compound  space group  theory  remark  result
Cs2Se3  Cmc2_1, No. 36  r2SCAN and r2SCAN+rVV10  -  ion-clamped dielectric constant 4.76; ionic dielectric constant 2.71; optical index n 2.18; birefringence Δn 0.505; normal-incidence reflectivity from ε∞ 0.138; electronic polarizability volume 24.6 Å³ per formula unit
FeAlF5  Immm  HSE06 hybrid DFT  -  ion-clamped dielectric constant 2.06; optical index n 1.44; birefringence Δn 0.007; normal-incidence reflectivity from ε∞ 0.032; electronic polarizability volume 5.17 Å³ per formula unit
InNiF6  P-1, No. 2  HSE06 hybrid DFT  -  ion-clamped dielectric constant 2.66; optical index n 1.63; birefringence Δn 0.100; normal-incidence reflectivity from ε∞ 0.057; electronic polarizability volume 8.39 Å³ per formula unit
RuGd2O6  C2/c, No. 15  HSE06 hybrid DFT  -  ion-clamped dielectric constant 4.80; optical index n 2.19; birefringence Δn 0.129; normal-incidence reflectivity from ε∞ 0.139; electronic polarizability volume 15.8 Å³ per formula unit
Ti3O3N2  Cm, No. 8  r2SCAN meta-GGA  -  ion-clamped dielectric constant 7.68; ionic dielectric constant 31.0; optical index n 2.77; birefringence Δn 0.210; normal-incidence reflectivity from ε∞ 0.221; electronic polarizability volume 15.1 Å³ per formula unit
WBaF7  P2_1/m, No. 11  HSE06 hybrid DFT  -  ion-clamped dielectric constant 2.42; optical index n 1.55; birefringence Δn 0.029; normal-incidence reflectivity from ε∞ 0.047; electronic polarizability volume 9.94 Å³ per formula unit
NiMgYbH4  P2_13, No. 198  HSE06 hybrid DFT  -  ion-clamped dielectric constant 7.13; optical index n 2.67; birefringence Δn 0.000; normal-incidence reflectivity from ε∞ 0.207; electronic polarizability volume 11.6 Å³ per formula unit
ZrIn2F11  Ibam, No. 72  r2SCAN and HSE06  has imaginary modes  ion-clamped dielectric constant 2.57; optical index n 1.60; birefringence Δn 0.301; normal-incidence reflectivity from ε∞ 0.054; electronic polarizability volume 16.2 Å³ per formula unit; highest polar LO phonon frequency 631 1/cm
Zr3Ca5F22  P2_12_12, No. 18  r2SCAN meta-GGA  -  ion-clamped dielectric constant 2.47; ionic dielectric constant 8.67; optical index n 1.57; birefringence Δn 0.032; normal-incidence reflectivity from ε∞ 0.049; electronic polarizability volume 28.6 Å³ per formula unit
Ti2MnS6  P-3m1, No. 164  r2SCAN+U+rVV10 and HSE06  -  ion-clamped dielectric constant 13.0; ionic dielectric constant 29.7; optical index n 3.60; birefringence Δn 1.490; normal-incidence reflectivity from ε∞ 0.320; electronic polarizability volume 33.3 Å³ per formula unit
PtLa4O7  C2/m, No. 12  r2SCAN meta-GGA  has imaginary modes  ion-clamped dielectric constant 5.08; optical index n 2.25; birefringence Δn 0.199; normal-incidence reflectivity from ε∞ 0.148; electronic polarizability volume 25.7 Å³ per formula unit; highest polar LO phonon frequency 673 1/cm
Fe2SeS  P4mm  r2SCAN+rVV10 and HSE06  -  ion-clamped dielectric constant 11.5; ionic dielectric constant 0.43; optical index n 3.39; birefringence Δn 1.672; normal-incidence reflectivity from ε∞ 0.296; electronic polarizability volume 14.6 Å³ per formula unit